DFT results

* InSe, ultrathin sheet: r2SCAN valence band maximum below the vacuum level 6.23 eV
* TaWMoRu (F-43m, No. 216), +2% isotropic strain within the (001) plane: PBEsol volume 15.8 Å³ per atom
* ordered AuBr<sub>0.5</sub>I<sub>0.5</sub> (Amm2, No. 38): PBE+D3(BJ) electronic density of states at the Fermi level N(E<sub>F</sub>) 0.082 states/eV per atom
* MnO<sub>2</sub> (I4/m, No. 87), ferromagnetically ordered: revPBE (remark: doubtful: it includes the strain energy of another functional's geometry) enthalpy of formation -1.55 eV atom⁻¹ [experiment: MnO2 (pyrolusite, P42/mnm): formation enthalpy = -520.9 kJ/mol (298 K)]
* Mn2FeNi (P4mm), +4.5% uniaxial strain along [100]: MEAM (force field) strain energy per atom 9.372 meV atom⁻¹, tension-positive uniaxial stress 5.056 GPa
* InGaPAs (R3m): LDA (remark: without LO-TO splitting) highest phonon wavenumber at q = 0 (without LO–TO splitting) 322 cm-1
* MoSSe, ultrathin sheet, +1.5% in-plane biaxial strain: r2SCAN average nearest-neighbor distance ⟨d<sub>NN</sub>⟩ 2.456 Å, thickness excluding van der Waals radii 3.308 Å, shortest Se–X distance (X in the first shell) 2.538 Å, longest center-to-vertex distance in the Se coordination polyhedron 2.548 Å
* LiInO<sub>2</sub> (P4/mmm, No. 123), P = 5 GPa: rev-vdW-DF2 a 3.740 Å, cell length c 2.880 Å, ρ 6.337 g/cc, average nearest-neighbor distance ⟨d<sub>NN</sub>⟩ 1.993 Å, shortest Li–X distance (X in the first shell) 1.870 Å, longest center-to-vertex distance in the Li coordination polyhedron 1.870 Å